Computed values

With DFT-LDA, we obtain for Nb$_2$TaTi (F$\bar{4}$3m) (on the lattice of TiTaW2) a density of states within about 0.2 eV of the Fermi energy of 1.598 states/eV per atom and a mean Fermi velocity ⟨v$_F$⟩ of 4.584 10⁵ m/s.
With GGA-PBEsol, we obtain for MnCrCaP$_2$ (I$\bar{4}$m2) (+3% biaxial strain in the (100) plane, other dimensions held) a density of states within about 0.2 eV of the Fermi energy of 0.629 states/eV per atom, a spin polarisation in the vicinity of the Fermi level of -23.70 %, a maximum local spin moment of 1.650 μB, an E$_{strain}$ of 16.93 meV per atom and an average in-plane stress (tensile positive) of 5.514 GPa.
With r²SCAN, we obtain for ZnPt$_2$ScLa (I$\bar{4}$m2) (+3% biaxial strain in the (001) plane) a density of states within about 0.2 eV of the Fermi energy of 0.721 states/eV per atom, an E$_{strain}$ of 13.71 meV per atom and an average in-plane stress (tensile positive) of 3.334 GPa.
With r2SCAN+SOC, we obtain for Pd$_2$YLa (Fm$\bar{3}$m) (on the lattice of LaYAg2) a density of states within about 0.2 eV of the Fermi energy of 0.683 states/eV per atom and a mean Fermi velocity ⟨v$_F$⟩ of 5.771 10⁵ m/s.
Calculations on Pt5RuGe2Si (Amm2) with GGA-PBEsol yield a density of states within about 0.2 eV of the Fermi energy of 0.448 states/eV per atom, an isotropic shear modulus μ (Hill approximation) of 50.78 GPa, a Hill Young's modulus E$_H$ of 141.2 GPa, a Poisson's ratio (Voigt–Reuss–Hill average) of 0.391, a longitudinal acoustic velocity (polycrystalline average) of 4.272 km s⁻¹ and a transverse acoustic velocity v$_T$ in polycrystalline form of 1.811 km s⁻¹.
With revTPSS, we obtain for SnCuY$_2$ (P4/mmm) a density of states within about 0.2 eV of the Fermi energy of 0.903 states/eV per atom and a mean Fermi velocity ⟨v$_F$⟩ of 2.825 10⁵ m/s.
Calculations on Al$_5$Ru (P4/mmm) with rMS-RPBEl yield a density of states within about 0.2 eV of the Fermi energy of 0.302 states/eV per atom.
As measured, Co (phase not stated) has an ordered moment of 1.71 μB (for Co, net of 3d and 4s parts, neutron diffraction). Calculations on Co (Pm-3n) with r2SCAN+rVV10 yield a density of states within about 0.2 eV of the Fermi energy of 1.061 states/eV per atom, a spin polarisation in the vicinity of the Fermi level of -75.97 % and a maximum local spin moment of 1.988 μB.